Computed values

At the LDA level, ordered SnS0.5Te0.5 (P4/nmm) (at 3 GPa) (remark: doubtful) shows a density of electronic states g(E) within roughly 0.2 eV on either side of the Fermi level of 0.084 states/eV per atom. At the PBE level, GeSiCSn (R3m) shows a density of electronic states g(E) within roughly 0.2 eV on either side of the Fermi level of 0.206 states/eV per atom. At the r2SCAN level, MnFe3 (Pm-3m) (+1.5% biaxial strain in the (001) plane) (remark: doubtful) shows a density of electronic states g(E) within roughly 0.2 eV on either side of the Fermi level of 1.474 states/eV per atom and an average vF of 2.872 10⁵ m/s. According to PBEsol, Co5Pd (Cm) (no spin) has a density of electronic states g(E) within roughly 0.2 eV on either side of the Fermi level of 2.864 states/eV per atom and an E − E(FM start) of 257.6 meV per Co atom. According to PBE, HfTa3Si4 (Pmm2) (at 10 GPa) has a density of electronic states g(E) within roughly 0.2 eV on either side of the Fermi level of 0.405 states/eV per atom. According to PBEsol, SnCd2Se2Te (P-3m1) (on the lattice of SnGe2Se2Te) has a density of electronic states g(E) within roughly 0.2 eV on either side of the Fermi level of 0.136 states/eV per atom. At the LDA level, Pd3Ni5 (P2/m) shows a density of electronic states g(E) within roughly 0.2 eV on either side of the Fermi level of 1.686 states/eV per atom, a spin polarization near EF of -71.27 % and a highest spin moment of any atom of 0.771 μB. At the PBE level, MnCoNiGe (F-43m) shows a density of electronic states g(E) within roughly 0.2 eV on either side of the Fermi level of 0.901 states/eV per atom, an average vF of 3.003 10⁵ m/s, a spin polarization near EF of -45.66 % and a highest spin moment of any atom of 3.198 μB.